Computed values

When gaseous TeS2 (name: tellurium disulfide) is calculated with B2GP-PLYP-D3(BJ)//ωB97X-D3(BJ), the adiabatic electron affinity is 2.55 eV.
We ran ωB97M-V//r2SCAN+rVV10 on the etch reaction MgCl2(s) + CO(g) → MgCl2(CO)(g) of periodic bulk crystal of MgCl2 (R-3m) (remark: only r2SCAN+rVV10 has a lab check's verdict) and found that its overall reaction energy per atom removed is 2.31 eV.
We ran DFT-r2SCAN on an O vacancy (charge +1; the missing O was bonded to 2 In and 1 Zn; nearest metals In at 1.6 Å, Zn at 2.1 Å, In at 2.5 Å, In at 2.6 Å and Zn at 2.7 Å) in amorphous In-Zn oxide (In:Zn = 5:1) (remark: not checked against measurements; a learned potential made the glass; it may ionize in a larger cell; this form is never the stable one in HSE06) and found that its standard deviation of the whole ESR pattern from In, Ga and H hyperfine splittings is 185.3 mT, its standard deviation of the whole ESR pattern from In, Ga and H hyperfine splittings (without the nucleus that adds most) is 44.6 mT and its participation ratio of the spin (as a share of a cell of about 170 atoms) is 0.078.
When KHg2 (Imma) (relaxed using the r2SCAN functional, a the shortest axis and c the longest) is calculated with r2SCAN with spin–orbit coupling, the mean Fermi velocity is 6.20 ×10⁵ m/s.
We ran transition-state theory on rev-vdW-DF2//r2SCAN+rVV10 on tetrakis(dimethylamido)hafnium adsorbed on a full inhibitor layer of hexanethiol (bound by HexSH + OH* → C6H13S* + H2O; 4.2 per nm²) on OH-terminated amorphous HfO2 (6.7 OH nm⁻²) (1.19 nm² surface unit cell) (remark: not checked against measurements; one patch of a glass that a learned potential made; with estimated vibrations) and found that its log10 of the rate constant of molecular desorption in s⁻¹ (150 °C) is 12.9.
When atomic site-swapping disorder in NiAl (Pm-3m) (LRO parameter 0.75, ordered = 1, random = 0, no phonons, orientation-averaged) is calculated with LDA + Kubo-Greenwood on PBEsol geometries (remark: not checked against measurements), the residual resistivity is 35.4 μΩ cm.
We ran PBEsol ΔSCF on r2SCAN+rVV10 geometries on a Cl atom (bonded to Ta, and to Ga of the surface) of intact adsorbed TaCl5 on bare amorphous InGaZnO4 (coverage 0.86 per nm²) (remark: not checked against measurements; one small patch, and a learned potential made the glass; partly dissociated, with a bond stretched by over 18%; a bond of the surface opens) and found that its core-level Cl 2p3/2 binding-energy shift (relative to Cl bonded to Ta in gaseous TaCl5, 2.32 Å from its heavy neighbour) is -0.20 eV.
When N-doped Mo(111) (one substitutional dopant, site 2.5 Å below the surface) (N displaced from the lattice site after relaxation) is calculated with RPBE on rescaled rev-vdW-DF2 geometries (remark: the same calculation in rev-vdW-DF2 missed its lab check on pure metals; metastable, as a structure with a displaced host atom lies lower), the substitution energy (N taken from gaseous NH3 minus 3/2 H2, Mo returned to solid Mo) is 2.59 eV and the segregation energy (from the like site 5.2 Å deep, negative if this site is favored) is -0.25 eV.